Simulation summary

- La3Ga4 (space group Immm), (001) surface: RPBE RPBE E_ads(H₂O, molecular) -0.49 eV
- Sc7V8TcO32 (space group C2): DFT-r2SCAN G-modulus 43 GPa, Young's modulus E 117 GPa
- HgCdSe2 (space group P-4m2), interstitial H: the study of a defect (r²SCAN+rVV10, against HSE06's band edges) formation energy of the defect with the Fermi level at mid-gap, under growth conditions that favour it 0.90 eV
- Ba₂Mg₁₅Al₂ (space group R3̄m), neutral magnesium vacancy (VMg): r²SCAN+rVV10 vacancy-induced change in total magnetic moment 0.00 μB
- Mg₂CdO₃ (space group Immm): DFT-r2SCAN electronic contribution to the dielectric constant from r2SCAN 3.78
- Ba₃Ag₄Sn₄ (space group Immm): DFT-r2SCAN bulk modulus K 45 GPa
- (112̄0)-oriented Ca₃Au₄ surface (space group R3̄): DFT-r2SCAN work function Φ 3.40 eV
- CsZnBi (space group P-6m2), (11-20) surface: RPBE specific surface energy 0.15 J/m^2
- Li₂CaSiSe₄ (space group I4̄2m): r²SCAN+rVV10 calculated density 3.73 g/cm3, decomposition energy (negative if stable) 7 meV atom⁻¹, cohesive energy Ec 3.96 eV atom⁻¹
- SmBi3O6 (space group Pa-3): DFT-r2SCAN (remark: 4f moments left out) magnetic moment 0.00 μ_B/atom
- Ag₂MgGeTe₄ (space group I4̄): DFT-HSE06 computed Eg (direct) 1.08 eV
- Cd₂ZnSe₂S (space group Cmc2₁), neutral zinc vacancy (VZn), Zn-rich conditions: r²SCAN+rVV10 E_form 4.00 eV
- (010)-oriented LiMgAlSe₃ surface (space group Cc): DFT-r2SCAN specific surface energy 0.44 J/m^2
- LaIrO₄ (space group P2₁/c): r²SCANh computed Eg (direct) 1.08 eV, calculated density 8.29 g/cm3, decomposition energy (negative if stable) 40 meV atom⁻¹
- U₂C₂Se (space group C2/c): r²SCAN+rVV10 calculated density 10.80 g/cm3, decomposition energy (negative if stable) -84 meV atom⁻¹, cohesive energy Ec 6.83 eV atom⁻¹, Fermi-level density of states 0.52 per eV per atom
- davidlloydite (Zn₃(AsO₄)₂·4H₂O): DFT-HSE06 computed Eg (direct) 5.24 eV, computed fundamental gap including spin–orbit effects 5.17 eV, calculated density 3.62 g/cm3, decomposition energy (negative if stable) 7 meV atom⁻¹
- HgGa₄Sb₄Te (space group R3m), nickel at an interstitial site (Niᵢ): r²SCAN, against HSE06's band edges position of the defect's donor level below E_CBM 0.22 eV, depth of the defect's deepest level from the nearer band edge 0.22 eV
- SnSi₂As₃ (space group C2/m): optB86b-vdW mean atomic volume 24.6 A^3/atom
- (021)-oriented La₃Pd₃Al surface (space group Cmcm): DFT-r2SCAN work function Φ 2.68 eV
- ZrTi₇Sn₁₆O₃₂ (space group I222): r²SCANh computed fundamental gap including spin–orbit effects 1.93 eV, calculated density 5.42 g/cm3, decomposition energy (negative if stable) 48 meV atom⁻¹
- (011)-oriented Lu₇Ni₂Te₂ surface (space group Imm2): DFT-r2SCAN specific surface energy 0.81 J/m^2
- Ag8Hf4SbO4(PO4)7 (space group P1): r²SCANh computed energy band gap 2.96 eV
- Sc₄CoAs (space group Pnma): DFT-r2SCAN crystal elongation from the Wulff construction 1.04, ECS flatness 1.026, percentage of total facet area from the dominant form in the equilibrium morphology 23 %, Wulff-averaged surface energy 1.26 J/m^2, nanoparticle formation energy (size 5 nm) -0.430 eV atom⁻¹, degree of sphericity of the equilibrium crystal habit 0.96
- Y₃Ge₅ (space group Fdd2): DFT-r2SCAN G-modulus 46 GPa, Young's modulus E 116 GPa
- PdPtTe₃ (space group R3̄m): r²SCAN+rVV10 calculated density 9.58 g/cm3, decomposition energy (negative if stable) 49 meV atom⁻¹, cohesive energy Ec 3.97 eV atom⁻¹, Fermi-level density of states 0.33 per eV per atom
- (201̄)-oriented Sr₂Ti₆O₁₃ surface (space group C2/m): r²SCAN+U adsorption energy of atomic hydrogen on a surface anion 0.17 eV
- (010)-oriented VAlB surface (space group Cmcm): BEEF-vdW, on RPBE's structures energy of adsorption Ead of hydrogen at the BEEF-vdW level -0.41 eV, ΔE_OH* (BEEF-vdW) -1.49 eV, BEEF-vdW adsorption energy difference E_ads(H) − E_ads(OH) 1.08 eV
- HgBeTe₂ (space group I4̄2d): HSE06 with spin-orbit coupling where it matters, averaged at 300 K, over all directions average hole effective mass (HSE06) 0.44 mₑ
- Ga₇Ta₈TcF₄₈ (space group P1): DFT-HSE06 computed Eg (direct) 1.81 eV
- HgGa₂Se₂ (space group R3̄m): DFT-HSE06 computed Eg (direct) 1.72 eV, computed fundamental gap including spin–orbit effects 1.68 eV
- CdZn4Se5 (space group I-4m2), neutral Se vacancy: DFT-HSE06 vacancy-induced change in total magnetic moment 0.00 μB
- K₂NaGaP₂ (space group Ibam): DFT-r2SCAN G-modulus 17 GPa, Young's modulus E 43 GPa